* Ni$_{3}$RuY$_{2}$ [R$\bar{3}$m, no. 166]: DFT (r2SCAN) mean atomic volume 15.7 A^3/atom
* GaZnTi$_{2}$ [I4/mmm, no. 139]: hybrid DFT (HSE06) mean atomic volume 15.4 A^3/atom
* In$_{6}$NP$_{2}$As$_{3}$ [P3m1, no. 156], under biaxial strain of -1% in the (0001) plane: PET-OMAD-S (machine-learned potential) mean atomic volume 24.7 A^3/atom
* Sc$_{4}$CS$_{3}$ [Cmmm, no. 65]: TM mean atomic volume 16.4 A^3/atom